DFT results

[DFT (PBE)] LiNbO3-type ZnTiO3 (R3c), +1.5% uniaxial strain along [1-100], other dimensions held: average distance from each atom to its closest neighbor = 1.905 angstrom, shortest Ti nearest-neighbour distance = 1.865 angstrom, d_max from Ti to its first coordination shell = 1.878 angstrom